DFT results

LAK on r²SCAN geometries run on amorphous In-Ga-Zn oxide (In:Ga:Zn = 1:4:1), O atom (neighbours Ga at 1.90 Å (which has 4 O), Ga at 1.91 Å (4 O), In at 2.25 Å (4 O), Zn at 2.48 Å (5 O); 3.08 Å from the defect) at an O vacancy (charge +1; the missing O was bonded to 1 In and 1 Ga; nearest metals Ga at 1.9 Å, In at 1.9 Å, Ga at 2.7 Å, Zn at 3.0 Å and Ga at 3.6 Å) (remark: a learned potential made the glass; this form is never the stable one in HSE06) finished: local s spin magnetization inside the PAW sphere = 0.007 electrons, spin-up minus spin-down p occupancy of the atom's PAW sphere = 0.068 electrons